DFT results

formula; space group; case; functional; result
Pb2ZnO2Cl2; C2/m; -; r²SCAN+rVV10 shifted to the HSE06 gap; "refractive index at long wavelengths 2.17; electronic permittivity 4.72; refractive index at 589 nm 2.25; birefringence at long wavelengths 0.057; birefringence at 589 nm 0.066; Abbe number 21"
manganese antimonate; C2/m; 121Sb Mössbauer parameters; r2SCAN; mean isomer shift against InSb 6.55 mm/s
YScAl2; Fm-3m; -; r2SCAN; "plasma frequency 3.21 eV; rms Fermi velocity 5.07 ×10⁵ m/s; resistivity times mean free path 26.8 ×10⁻¹⁶ Ω m²"
La3GaO6; Cmc21; -; r²SCAN with spin–orbit coupling; "valence spin splitting 15 meV; valence spin splitting coefficient α 0.10 eV Å; conduction spin splitting 0.00 meV"
Rb2VCl4F2; C2/m; -; r²SCAN+U+rVV10; volume 24.3 Å³/atom
Ta6NbMo; Cmmm; -; r2SCAN; states at Fermi level with spin-orbit coupling 1.20 per eV per atom
FeRhIrPt; Pmmm; -; r2SCAN; "states at the Fermi level per eV per atom of its element (Fe 3d) 0.48; states at the Fermi level per eV per atom of its element (Rh 4d) 0.68; states at the Fermi level per eV per atom of its element (Ir 5d) 0.73; states at the Fermi level per eV per atom of its element (Pt 5d) 0.44"
Sn2GeS4; P21/m; -; r²SCAN+rVV10; "electrons per atom (filled shells, Sn 5s) 1.9; band centre from the valence band top (filled shells, Sn 5s) -5.17 eV; electrons per atom (filled shells, Sn 5p) 1.6; electrons per atom (filled shells, Ge 4s) 1.2; band centre from the valence band top (filled shells, Ge 4s) -10.37 eV; electrons per atom (filled shells, Ge 4p) 2.2"
LaCo4Ge6; I-42m; -; r2SCAN; "reflectance (450 nm) 51 %; reflectance (550 nm) 52 %; reflectance (633 nm) 53 %; reflectance (650 nm) 53 %"
Ti6SiC4; Cmcm; -; r2SCAN; "elastic constant (C44) 130 GPa; elastic constant (C55) 170 GPa; elastic constant (C66) 184 GPa"
CsUBr5; C2/c; -; HSE06; sizes of the largest moments within atomic spheres (U) 1.94 μB
ZrVPt6; P4/mmm; -; r2SCAN; volume 15.6 Å³/atom
EuAl3CmO7; Cmm2; -; r2SCAN; "electrons per atom (filled shells, Cm 6d) 1.1; band centre from the Fermi level (filled shells, Cm 6d) -6.90 eV; electrons per atom (filled shells, Cm 5f) 7.1; band centre from the Fermi level (filled shells, Cm 5f) -4.66 eV; electrons per atom (filled shells, O 2p) 5.1; band centre from the Fermi level (filled shells, O 2p) -6.62 eV"
TaMnPt2; P4/mmm; -; r2SCAN; "quadrupole coupling size (Mn) 17.1 MHz; highest NQR line (Mn) 5.12 MHz"
Pt2Ga3; P-3m1; -; r2SCAN; "shear modulus 45.6 GPa; Young's modulus 124 GPa; Poisson ratio 0.36; density 12.2 g/cm³; hydrostatic bulk modulus 151 GPa; universal anisotropy index 0.09"
HgSn4Se8; R-3m; -; r²SCAN+rVV10; "interband ε2 (0.5 eV) 4.5; interband ε2 (0.75 eV) 6.8; interband ε2 (1 eV) 8.9; interband ε2 (1.25 eV) 3.7; interband ε2 (1.5 eV) 2.1; interband ε2 (2 eV) 3.3"
Mg2Ni9P3; C2/c; -; r2SCAN; "mean Bader basin volume (Mg) 5.2 Å³; mean Bader basin volume (Ni) 12.0 Å³; mean Bader basin volume (P) 13.8 Å³"
Hf3Cu4Zn2; C2/m; -; r2SCAN; "field gradient Vzz (Zn) 7.91 ×10²¹ V/m²; field gradient's asymmetry (Zn) 0.05; quadrupole coupling size (Zn) 23.3 MHz; highest NQR line (Zn) 7.00 MHz"
La2CuSbS5; Ima2; -; r2SCAN; "mean Bader basin volume (La) 20.5 Å³; mean Bader basin volume (Cu) 12.8 Å³; mean Bader basin volume (Sb) 20.1 Å³; mean Bader basin volume (S) 24.2 Å³"
Pa2CHTe2; Ibam; -; r2SCAN; "sizes of spin moments (with spin-orbit coupling, Pa) 0.28 μB; net spin moment (with spin-orbit coupling) 0.84 μB per formula unit"
Ba2TmCu3O6; P4/mmm; -; r²SCAN+U; "mean Bader charge (Ba) 1.53 e; mean Bader charge (Tm) 2.22 e; mean Bader charge (Cu) 0.86 e; mean Bader charge (O) -1.31 e"
K3CeU2S6; C2/m; -; r²SCAN+rVV10; "mean Bader charge (K) 0.80 e; mean Bader charge (Ce) 1.82 e; mean Bader charge (U) 1.94 e; mean Bader charge (S) -1.35 e"
TaVGeC; P63mc; -; r2SCAN; bulk modulus 206 GPa
TiGeTe4; Cmc21; -; r²SCAN+rVV10; "electron mass (along a) 0.37 m_e; electron mass (along b) 0.93 m_e; electron mass (along c) 1.0 m_e"